crystal & symmetry & system & theory & remark & defect formation energy [eV] \\
\hline
PtSeTe & P3m1 & neutral Se-on-Pt antisite (site 2 of 5), 45-atom cell, from the pure elements & rVV10 & - & 1.36 \\
cubic Mo-Ir compound MoIr₇ & Fm3̄m & neutral Mo-on-Ir antisite (MoIr) (next to 12 Ir), iridium-rich, 32 atoms/cell & optB88-vdW & doubtful: it includes the strain energy of another functional's geometry & -0.02 \\
orthorhombic ZrGeSiN₄ & I2₁2₁2₁ & neutral Li at an interstitial site (Liᵢ), relative to the pure elements, supercell of 28 atoms & r2SCAN+D3(BJ)-ATM & - & 2.00 \\
monoclinic barium lanthanum oxide Ba₅LaO₆ & C2/m & neutral missing O atom (VO) (site 2 of 2), relative to the pure elements, supercell of 36 atoms & HSE06 & doubtful: it includes the strain energy of another functional's geometry & 6.30 \\
tetragonal YNi₂B₂C & I4/mmm & neutral missing Y atom (VY), relative to the pure elements, supercell of 30 atoms & r2SCAN & - & 4.68 \\
cubic Y₄AsSe₃ & Pm3̄m & neutral Y self-interstitial (Yᵢ), relative to the pure elements, supercell of 32 atoms & r2SCAN & - & 6.11 \\
TiTaNbRu3 & P4mm & neutral Nb-on-Ta antisite, 24-atom cell, from the pure elements & vdW-DF-cx & doubtful: it includes the strain energy of another functional's geometry & 0.38 \\
ScZrNi2 & Fm-3m & neutral Zr-on-Ni antisite, 32-atom cell, from the pure elements & PBEsol & doubtful & 2.55 \\
Zr₃Se₄Te₂ & - & neutral missing Se atom (VSe) (site 2 of 2) in a sheet, relative to the pure elements, supercell of 27 atoms & SevenNet-l3i5 (machine-learned potential) & - & 2.53 \\
orthorhombic Rh-Pt-Cu-Al compound Rh₂PtCuAl₈ & C222 & neutral Cu-on-Pt antisite (CuPt), relative to the pure elements, supercell of 48 atoms & PET-MAD-S 1.6 (machine-learned potential) & - & 1.85 \\
PbSnSeTe & P2/m & neutral Sn vacancy, 32-atom cell, from the pure elements & PET-MAD-S 1.6 (machine-learned potential) & - & 0.43 \\
Nb5Mo7Pt2Al2 & Pm & neutral Al vacancy (next to 7 Mo and 5 Nb), 32-atom cell, from the pure elements & HSE06 & doubtful: it includes the strain energy of another functional's geometry & 4.63 \\
trigonal tin platinum selenide Sn₄PtSe₁₀ & P3̄m1 & neutral missing Se atom (VSe) (site 4 of 5), relative to the pure elements, supercell of 45 atoms & rVV10 & - & 1.82 \\
tetragonal Fe-Rh-Zn-In compound FeRh₄ZnIn₂ & P4/mmm & neutral missing In atom (VIn) (site 1 of 2), relative to the pure elements, supercell of 32 atoms & SevenNet-l3i5 (machine-learned potential) & - & 2.40 \\
tetragonal Rh-Pd-In compound RhPdIn₂ & P4/mmm & neutral C at an interstitial site (Cᵢ), relative to the pure elements, supercell of 32 atoms & r2SCAN+SOC & doubtful: it includes the strain energy of another functional's geometry & 3.40 \\
tetragonal Ir-Rh-Ga compound Ir₂RhGa₄ & I4/mmm & neutral Ga-on-Rh antisite (GaRh), relative to the pure elements, supercell of 28 atoms & PBEsol & - & 2.28 \\
InGaN2 & Cc & neutral Cu interstitial, 32-atom cell, from the pure elements & SevenNet-l3i5+D3(BJ) (machine-learned potential) & - & 3.24 \\
triclinic In₂Al₄AsSb₅ & P1 & neutral As-on-Sb antisite (AsSb) (site 1 of 5), relative to the pure elements, supercell of 24 atoms & PBEsol & - & -0.36 \\
Na3Ba3PBi2 & P31m & neutral Na vacancy, 27-atom cell, from the pure elements & PET-OMat-S (machine-learned potential) & - & 0.81 \\
rhombohedral Ag-In-Ga compound Ag₆InGa₈ & R3̄ & neutral Ga-on-Ag antisite (GaAg), relative to the pure elements, supercell of 30 atoms & HSE06 & doubtful: it includes the strain energy of another functional's geometry & 0.28 \\
tetragonal strontium gold antimonide Sr₂AuSb & P4/mmm & neutral Au-on-Sr antisite (AuSr), relative to the pure elements, supercell of 32 atoms & HSE06 & doubtful: it includes the strain energy of another functional's geometry & 2.42 \\
tetragonal barium tantalum oxide Ba₃Ta₂O₇ & I4/mmm & neutral missing O atom (VO) (site 3 of 3), relative to the pure elements, supercell of 24 atoms & MACE-MPA-0 (machine-learned potential) & - & 5.97 \\
tetragonal Mg-Ru-Pt compound Mg₂RuPt₉ & P4/mmm & neutral B at an interstitial site (Bᵢ), relative to the pure elements, supercell of 24 atoms & SCAN & doubtful: it includes the strain energy of another functional's geometry & -0.18 \\
triclinic CuTe₂Se₂ & P1̄ & neutral missing Te atom (VTe), relative to the pure elements, supercell of 30 atoms & PET-OMAD-S (machine-learned potential) & - & 0.61 \\